First-principles data

compound; symmetry; system; theory; remark; result
ordered Cd0.25Zn0.75Te; P3m1; -2.4% biaxial strain in the (0001) plane; PBEsol; -; "hole conductivity effective mass (directional harmonic mean) 0.237 m₀; strain energy E_s 10.86 meV per atom; half-trace of the in-plane stress tensor (compression negative) -2.422 GPa"
Mg2CdZn2O5; R3m; -; PBE; -; hole conductivity effective mass (directional harmonic mean) 0.622 m₀
Y2Ga2AlInN6; P1; -; LDA; -; hole conductivity effective mass (directional harmonic mean) 1.528 m₀
defect chalcopyrite ZnGa2Se4; I-4; -; GLLB-SC; -; hole conductivity effective mass (directional harmonic mean) 0.352 m₀
CdMnTe2; Cm; -1.5% biaxial strain in the (001) plane; PBE; -; "hole conductivity effective mass (directional harmonic mean) 0.300 m₀; max. atomic spin moment m_s 4.641 μB; strain energy E_s 3.189 meV per atom; half-trace of the in-plane stress tensor (compression negative) -1.001 GPa"
ordered Hf0.25Ti0.75O2; Immm; +2.4% biaxial strain in the (001) plane; GFN1-xTB (tight binding); -; "hole conductivity effective mass (directional harmonic mean) 0.817 m₀; strain energy E_s 11.98 meV per atom; half-trace of the in-plane stress tensor (compression negative) 7.751 GPa"
pyrochlore La2Sn2O7; -; on the lattice of La2Pt2O7; PBEsol; -; hole conductivity effective mass (directional harmonic mean) 1.039 m₀
Pb2GeSe3; P-3m1; -; PBE; doubtful: the gap is so narrow that the bands may be inverted; hole conductivity effective mass (directional harmonic mean) 0.100 m₀
SnPtS4; P-3m1; +2% biaxial strain in the (0001) plane, other dimensions held; r2SCAN+rVV10; doubtful; hole conductivity effective mass (directional harmonic mean) 1.105 m₀
ordered Sc0.5Al0.5N; P3m1; on the lattice of InAlN2; PBEsol; -; hole conductivity effective mass (directional harmonic mean) 2.739 m₀
AuBiCl4; Cmmm; -; revTPSS; doubtful; hole conductivity effective mass (directional harmonic mean) 1.314 m₀
ordered ZnS0.625Se0.375; P3m1; +2% biaxial strain in the (0001) plane; PBEsol; -; "hole conductivity effective mass (directional harmonic mean) 0.395 m₀; strain energy E_s 6.707 meV per atom; half-trace of the in-plane stress tensor (compression negative) 2.738 GPa"